First-principles data

We ran r2SCAN on r2SCAN+rVV10 geometries on a C atom (bonded to 3 H and C; one of 3 alike) of intact adsorbed GaEt3 on bare (100)-oriented germanium surface with asymmetric dimers in a primitive (2×2) pattern (coverage 0.78 per nm²) (remark: at best metastable, as a reacted form is lower) and found that its Q$_{Bader}$ of C (ground state) is -0.01 e, its net Bader charge of the core-ionized carbon atom, core-hole charge included is -1.10 e, its Bader electrons gained by the adsorbate upon core-hole creation (overestimates the charge transfer) is 0.16 and its range (max − min) of C 1s shifts over like atoms in the initial-state approximation is 0.34 eV.
We ran r2SCAN on r2SCAN+rVV10 geometries on a C atom (in a molecule with no bond to the surface; bonded to 3 H and Si; C-Si 1.86 Å; one of 2 alike) of intact adsorbed SiMe3(OEt) on (2×2)-O/Ru(0001) (0.25 ML, hcp hollow) (coverage 0.99 per nm²) (remark: the hole is probably overscreened in this small cell) and found that its net Bader charge of the core-ionized carbon atom, core-hole charge included is -1.38 e and its Bader electrons gained by the adsorbate upon core-hole creation (overestimates the charge transfer) is 0.30.
When a C-on-Si antisite next to a F-for-C substitution in 4H-carborundum (space group No. 186) (4H polytype, charge -1, on the C site with 4 Si at 1.88 to 1.90 Å and the Si site with 4 C at 1.89 to 1.90 Å) is calculated with r2SCAN meta-GGA, the Bader atomic charge at a single C site (distance to defect centre: 1.3 Å) is -0.28 e, the Bader atomic charge at a single C site (distance to defect centre: 1.7 Å) is -2.03 e, the average Bader charge of 2 C atoms 2.1 Å from the defect center is -2.06 e, the Bader charge of one Si atom 2.7 Å from the defect center (lower value of the 2 types at that distance) is 2.68 e, the Bader charge of one Si atom 2.7 Å from the defect center (higher value of the 2 types at that distance) is 2.85 e and the Bader atomic charge at a single Si site (distance to defect centre: 2.8 Å) is 2.68 e.
When a C atom (bonded to O and 2 C, and to O of the surface) of intact adsorbed hexafluoroacetylacetone (enol) on hydroxyl-covered monoclinic HfO$_{2}$(001) with a bridging OH density of 7.6 × 10¹⁴ cm⁻² (coverage 0.95 per nm²) is calculated with r2SCAN on r2SCAN+rVV10 geometries (remark: at best metastable, as a reacted form is lower), the Q$_{Bader}$ of C (ground state) is 1.12 e, the net Bader charge of the core-ionized carbon atom, core-hole charge included is 0.00 e and the Bader electrons gained by the adsorbate upon core-hole creation (overestimates the charge transfer) is 0.61.
We ran r2SCAN on r2SCAN+rVV10 geometries on a C atom (in C6H14N; bonded to H, N and 2 C; one of 2 alike) of the adsorbed product of the step SiH3* → SiH2* + H* (earlier: SiH3(NiPr2) dissociates at its bond to NiPr2) on pristine TiN (100) facet (coverage 0.86 per nm²) (remark: the product may have lower forms) and found that its Q$_{Bader}$ of C (ground state) is 0.40 e and its range (max − min) of C 1s shifts over like atoms in the initial-state approximation is 0.06 eV.
We ran r2SCAN on r2SCAN+rVV10 geometries on a C atom (bonded to 2 H, N and C; C-N 1.46 Å, C-C 1.53 Å; one of 3 alike) of intact adsorbed Zr(NEtMe)4 on bare β-Si3N4(0001) (coverage 0.67 per nm²) (remark: the surface is metastable, as it has a lower form; partly dissociated, with a bond stretched by over 18%) and found that its Q$_{Bader}$ of C (ground state) is 0.40 e, its net Bader charge of the core-ionized carbon atom, core-hole charge included is -0.72 e, its Bader electrons gained by the adsorbate upon core-hole creation (overestimates the charge transfer) is 0.22 and its range (max − min) of C 1s shifts over like atoms in the initial-state approximation is 0.23 eV.
We ran r2SCAN on r2SCAN+rVV10 geometries on a C atom (bonded to 3 F, and to O of the surface) of intact adsorbed CF3 on Ir(111), with a quarter layer of O in fcc hollows (2×2) (coverage 0.98 per nm²) (remark: a bond of the surface opens) and found that its Q$_{Bader}$ of C (ground state) is 2.45 e, its net Bader charge of the core-ionized carbon atom, core-hole charge included is 1.26 e and its Bader electrons gained by the adsorbate upon core-hole creation (overestimates the charge transfer) is 1.13.
When a C atom (in C5H5FeO3; bonded to H, O and 2 C; one of 2 alike) of the adsorbed product of the step O-Fe(C5H5)* + O3 → O-Fe(C5H5O3)* (earlier: FeCp2 binds at O-H and loses Cp as CpH) on silanol-terminated SiO$_{2}$ (α-cristobalite, (101) face) with 4.9 single ≡Si–OH sites per nm² (coverage 0.61 per nm²) is calculated with r2SCAN on r2SCAN+rVV10 geometries (remark: the product may have lower forms; less sure, as electrons probably drifted into a level that the hole pulls down), the net Bader charge of the core-ionized carbon atom, core-hole charge included is -0.56 e and the Bader electrons gained by the adsorbate upon core-hole creation (overestimates the charge transfer) is 0.13.